Computed values

non-crystalline In-Ga oxide of metal composition In:Ga = 3:1, O atom (bonded to 3 In; 3.08 Å from the defect) at interstitial H (charge -1; as a hydroxyl; nearest metals Ga at 2.5 Å, In at 2.6 Å, In at 2.9 Å, Ga at 3.0 Å and In at 3.1 Å) by r²SCAN (remark: not checked against measurements; a learned potential made the glass; metals trap two of the electrons, and in HSE06 such forms are almost never as stable as charge +1; without the cell's charged background, about 0.2 eV higher per unit of positive charge; with the core hole its sign may differ) -> initial-state contribution to the O 1s binding energy shift from the average over O atoms in the defect-free film -0.06 eV, initial-state chemical shift of the O 1s XPS binding energy from the same atom's defect-free value -0.07 eV
vapor-phase elimination of atomic F from SnF2(NH2) to give SnF(NH2) by ωB97M-V//ωB97X-D3(BJ) (remark: not checked against measurements) -> D_0 2.91 eV
one Cu atom on free-standing pristine monolayer h-BN, at 6% biaxial tension, where it lands, in a periodic sheet of 72 atoms by HSE06+rVV10 on r2SCAN+rVV10 geometries -> absolute HOMO level on the vacuum scale, atom side -4.13 eV, LUMO energy referenced to vacuum at the atom-bearing face -2.26 eV
Si32C16O48H32 model of organosilicate glass (SiCOH) in which one bridge in four is CH2, one N2 molecule, at one cell's bottleneck, in a ring of 9 Si, 3 C and 6 O atoms, centred 0.67 Å from the nearest atom of the undisturbed glass, closest contact N to H 2.25 Å by r2SCAN on r2SCAN+rVV10 geometries (remark: not checked against measurements; the glass is a bond-switching model) -> Ea for permeation (highest transition state on the easiest route through the glass vs. the free gas) 1.30 eV, diffusion activation energy ED (maximum along the most favourable pathway through the glass, measured from the most stable site) 1.36 eV
HF2⁻ attack on the H-rich nitride or polysilazane model cluster SiH3-NHSiH3 in water with rupture of the Si–N bond, 3 further explicit waters, etchant at 1 mol/L, an alternative to the lowest path found, associative path by r2SCAN-D4/SMD//B3LYP-D4 (remark: this method missed its lab check; rough, as a constrained structure stands in for a saddle; ωB97M-V's Si-N barriers are far below those from measured etch rates) -> effective activation Gibbs energy at 25 °C (maximum rise above the lowest preceding minimum, reactants included) 45.1 kJ/mol
the aqueous cleavage of the Si-N bond of Si(OH)3-NH2 (a cluster model of silicon nitride) by HF with H3O⁺, 3 further explicit waters, etchant at 1 mol/L, its parts already together, associative path by DLPNO-CCSD(T)/CBS//B3LYP-D4 plus ωB97M-V/SMD solvation (remark: this method missed its lab check) -> free energy of the pre-reaction complex with respect to the isolated reactants at 25 °C -23.9 kJ/mol, relative Gibbs energy of TS1 (Si-F bond forming and H transfer, 25 °C, separated reactants taken as zero) -8.8 kJ/mol, G(adduct intermediate) − G(separated reactants) at 25 °C -60.9 kJ/mol, ΔG_TS2 (Si-N breaking + H transfer, T = 25 °C, relative to the free reactants) -36.9 kJ/mol, product-complex free energy at 25 °C, referenced to the free reactants -114.0 kJ/mol
H_i near the m-HfO2(001)/a-SiO2 interface, 1.5 Å into the amorphous SiO2 from interface 1, bonded to 1 O at charge +1, bonded to 1 Si at charge -1 by HSE06 (remark: one site in one model; this method missed its lab check) -> height of the +1/-1 charge-state transition level above the valence band maximum of monoclinic HfO2 4.10 eV, ε(+1/-1) below the conduction band minimum of monoclinic HfO2 1.58 eV, defect level (+1/-1) above EV of a-SiO2 4.64 eV, Ec − E(+1/-1), amorphous SiO2 2.83 eV
SiI3N(CH3)2 adsorbed on Si-terminated ZrSi2(021) (axes c < a < b) by detailed balance with unit sticking on optB88-vdW//rev-vdW-DF2 (remark: the same calculation in rev-vdW-DF2 missed its lab check on binding energies; some starts fell apart, so it may be short-lived) -> log₁₀ of the desorption rate coefficient in s⁻¹ at 200 °C 6.8, log₁₀ of the desorption rate coefficient in s⁻¹ at 300 °C 8.7, log₁₀ of the desorption rate coefficient in s⁻¹ at 400 °C 10.1
O2_S defect in free-standing single-layer 2H-MoS2 by rev-vdW-DF2 -> favoured charge state q for EF in the middle of the gap 0.00 e
OZn, Al interstitial defect (Al_i), in the growth that favours it most, with chemical potentials relative to the elements of -3.57 eV for Al by r2SCAN with HSE06 band edges (remark: a lower state may be missing; an unsure finite-size correction; not checked against measurements) -> ΔEf(q = +3) with the Fermi energy at the VBM -2.86 eV, formation energy with the Fermi level at midgap 0.96 eV
fcc copper (111) junction containing 3 oxygen atoms per square nanometre at the interface, listed from the bottom up, close-packed rows parallel, the two leads twinned by r²SCAN (remark: an idealized interface) -> Bader charge per area on the O (positive = electron loss) -3.3 e/nm²
cubic AlRh [Pm-3m, #221], free-standing 0.49 nm diameter [110] nanowire, 6 atoms per repeat, as Al3Rh3 by r²SCAN (remark: this method missed its lab check on elements' work functions; counted from a Fermi level inside its gap) -> electron work function 4.42 eV
a-InGaZnO4 (cooling rate 3 K/ps), O atom (bonded to 2 In, 1 Ga and 1 Zn; 3.17 Å from the defect) at interstitial H (charge +1; as a hydroxyl; nearest metals Zn at 2.4 Å, In at 2.7 Å, Zn at 2.9 Å, Ga at 3.0 Å and Zn at 3.0 Å) by r²SCAN (remark: not checked against measurements; a learned potential made the glass; includes a lasting rearrangement of the glass; without the cell's charged background, about 0.2 eV higher per unit of positive charge; with the core hole its sign may differ) -> initial-state contribution to the O 1s binding energy shift from the average over O atoms in the defect-free film -0.14 eV, initial-state chemical shift of the O 1s XPS binding energy from the same atom's defect-free value 0.03 eV
SiCl2 adsorbed on W(110) by r2SCAN+rVV10//rev-vdW-DF2 (remark: the same calculation in rev-vdW-DF2 missed its lab check on binding energies; some starts fell apart, so it may be short-lived) -> harmonic free energy of adsorption at 10 Pa and 200 °C -2.28 eV, harmonic free energy of adsorption at 10 Pa and 300 °C -2.02 eV, harmonic free energy of adsorption at 10 Pa and 400 °C -1.76 eV
V_O–N complex near the a-HfO2/a-InGaZn4O7 interface, 1.0 Å into the amorphous HfO2 from interface 1 by HSE06 (remark: one site in one model; this method missed its lab check) -> A_iso(14N) of the atom with the highest spin population, q = +2 29.7 MHz
vapor-phase elimination of atomic Cl from CoCl2(AsH3) to give CoCl(AsH3) by B2GP-PLYP-D3(BJ)//ωB97X-D3(BJ) (remark: not checked against measurements) -> D_0 3.15 eV
the reaction CH2NC* → CH2* + CN* on Si-terminated NiSi2(111) by harmonic transition-state theory on RPBE//rev-vdW-DF2 -> log10(k1/s⁻¹), forward step, T = 200 °C 4.6, log10(k1/s⁻¹), forward step, T = 300 °C 6.3, log10(k1/s⁻¹), forward step, T = 400 °C 7.5, log₁₀(k_−1/s⁻¹), reverse step, per site with θ = 1 for each reacting adsorbate, T = 300 °C 2.5
wurtzite GaN [P63mc], Pb on Ga's site, charge +1, no free-carrier scattering, averaged over directions by PBEsol (partly with r2SCAN force constants) + T-matrix and Boltzmann transport (remark: the same calculation in r2SCAN missed its lab check on dopants that give free carriers; the defect's scattering is probably a little low; from a small supercell, whose images affect the defect strongly) -> threshold defect concentration (10% decrease in lattice thermal conductivity κ_lat, 300 K) 3.4e+18 cm^-3, threshold defect concentration (50% decrease in lattice thermal conductivity κ_lat, 300 K) 6.4e+19 cm^-3
gaseous Zr(OH)3, name: trihydroxozirconium by binary-encounter-Bethe (BEB) theory on Hartree-Fock orbitals with an ωB97M-V threshold (remark: not checked against measurements; Hartree-Fock's electronic state may differ from DFT's) -> Maxwellian electron-impact ionization rate coefficient at Te = 2 eV 7.7e-16 m³/s, Maxwellian electron-impact ionization rate coefficient at Te = 3 eV 3.5e-15 m³/s, Maxwellian electron-impact ionization rate coefficient at Te = 5 eV 1.6e-14 m³/s, Maxwellian electron-impact ionization rate coefficient at Te = 10 eV 7e-14 m³/s
surface decomposition of Si3H8* to SiH3SiH2SiH2* + H* on the Si termination of CoSi2(111) by r2SCAN+rVV10//rev-vdW-DF2 (remark: the same calculation in rev-vdW-DF2 missed its lab check; an adsorbed state has a lower form, perhaps behind a barrier; the saddle is mainly another motion than the bond's breaking) -> activation energy from the adsorbed reactant 0.22 eV
the reaction Ru(tmm)(CO)3* → Ru(tmm)(CO)2* + CO* on Ru(0001) precovered with 7.5 H per nm², 1.59 nm² cell, tmm: trimethylenemethane by optB88-vdW//rev-vdW-DF2 (remark: the same calculation in rev-vdW-DF2 missed its lab check on clean surfaces' barriers; an adsorbed state may be short-lived; no saddle, as the path falls straight to the products) -> energy barrier of the proposed pathway from the adsorbed reactant 0.03 eV
O3 adsorbate on a clean InP(110) substrate, coverage 0.68 per nm², intact by RPBE-D3//r2SCAN+rVV10 (remark: the same calculation in r2SCAN+rVV10 missed its lab check; at best metastable, as a reacted form is lower in r2SCAN+rVV10) -> energy of adsorption, negative when adsorption is favorable -0.95 eV
amorphous SiCN:H dielectric whose H atomic fraction is 39% (represented by Si36N22C28H54), one N2 molecule, at one cell's bottleneck, centred 2.04 Å from the nearest atom of the undisturbed glass, closest contact N to H 2.09 Å by rev-vdW-DF2 on r2SCAN+rVV10 geometries (remark: not checked against measurements; the glass is a bond-switching model; the top is approximate, as no saddle converged) -> Ea for permeation (highest transition state on the easiest route through the glass vs. the free gas) 0.53 eV, diffusion activation energy ED (maximum along the most favourable pathway through the glass, measured from the most stable site) 0.60 eV
one oxygen atom per cell adsorbed on CsCl-type NiAl(110), 93 Å² surface cell by r²SCAN (remark: not checked against measurements) -> k∥-conserving fraction of electron reflection 0.64, fraction of electrons undergoing interband reflection 0.07
3-atom titanium cluster supported on monolayer HfS2 in the 1T phase, lowest form found, unreacted with the surface by r2SCAN+rVV10 (remark: this method missed its lab check) -> binding energy per atom relative to isolated adatoms (positive = bound) -0.09 eV, detachment energy of one atom to an isolated adatom 0.03 eV, formation energy per atom relative to the bulk metal 0.82 eV, average energy per atom needed to remove all atoms of the cluster from the surface to vacuum as free atoms 4.06 eV
orthorhombic Si2Ti [Fddd, #70], cleavage on the (001) plane, C54 structure, axes b < a < c, cut between atomic planes 2.13 Å apart, with Ti and Si outermost on both sides by r²SCAN (remark: not checked against measurements) -> ideal work of separation to form two surfaces relaxed with (1×1) periodicity 4.01 J m-2, ideal work of separation W_sep to create two unrelaxed surfaces 4.06 J m-2, σ_max of the rigid traction–separation curve 35.7 GPa, opening displacement at peak traction 0.51 Å, unrelaxed cleavage energy per broken bond 0.83 eV
tetragonal AlN2Ti [I4_1/amd, #141], O interstitial defect (O_i), O takes a site of N and pushes that atom out, under 1 bar of O2, if no compound forms by RPBE on rescaled r2SCAN geometries (remark: not checked against measurements) -> common logarithm of the equilibrium O-to-host atom ratio in solid solution at 100 °C -15.8, common logarithm of the equilibrium O-to-host atom ratio in solid solution at 400 °C -10.9, common logarithm of the equilibrium O-to-host atom ratio in solid solution at 800 °C -8.5
aqueous conversion of [Cu(C3H4N2)2]⁺ (linear, singlet, ligand bound by 2 ring N, protonated at ring N ×2) to [Cu(C3H4N2)2(H2O)]⁺ (T-shaped, singlet, ligand bound by 2 ring N, protonated at ring N ×2), balanced by liquid water; ligand, in any protonation state: imidazole by PBE0-D3(BJ)/SMD//B3LYP-D4 with no outer waters (remark: not checked against measurements) -> ΔG⦵ at 25 °C 12.8 kJ/mol
amorphous InGaZnO_x (In/Ga/Zn molar ratio 4/2/3), Ga atom (bonded to 4 O; 3.45 Å from the defect) at an O vacancy holding one H (charge -1; as H on metal; the missing O was bonded to 2 In and 1 Zn; nearest metals In at 1.7 Å, In at 2.1 Å, Zn at 2.1 Å, In at 3.4 Å and In at 3.5 Å) by LAK on r2SCAN geometries (remark: such values missed their lab check; a learned potential made the glass; metals trap two of the electrons, and in HSE06 such forms are almost never as stable as charge +1) -> ⁷¹Ga C_Q -9.7 MHz
freestanding ZrO2 membrane with (001) faces and 6 cation layers, derived from the tetragonal P42/nmc polymorph, indexed on a 3.6 × 3.6 × 5.2 Å cell, with 1 HF taken up on each face per 26 Å² cell by r2SCAN+rVV10 (remark: not checked against measurements; the film left that phase as it relaxed, and what it became depends on the search) -> slab energy in excess of the bulk crystal and free HF at 0 K, divided by the total area of both surfaces 0.125 J m-2, excess energy over the bulk monoclinic (P21/c) polymorph and free HF molecules at 0 K 94.5 meV per cation, binding energy per adsorbed HF relative to the pristine film (negative for favorable binding) -2.458 eV
hydrogenated amorphous carbon (a-C:H) with 36% H (modelled as C96H54), one Ar atom, at one cell's lowest site, centred 2.8 Å from the nearest atom of the undisturbed glass, closest contact Ar to H 2.80 Å by r2SCAN+rVV10 (remark: not checked against measurements; the glass is a bond-switching model) -> incorporation energy relative to the isolated gas species (negative if bound) -0.28 eV, zero-point correction to the dissolution energy 0.01 eV
isolated neutral Ir–Pt diatomic system, lowest electronic state found, relative to the separate atoms by scalar-relativistic ωB97M-V (remark: not checked against measurements) -> potential energy of interaction with the atoms 0.45 Å apart 7866.8 eV, potential energy of interaction with the atoms 0.5 Å apart 5478.4 eV, potential energy of interaction with the atoms 0.6 Å apart 2804.1 eV, potential energy of interaction with the atoms 0.7 Å apart 1549.8 eV, potential energy of interaction with the atoms 0.8 Å apart 891.8 eV, potential energy of interaction with the atoms 0.9 Å apart 527.0 eV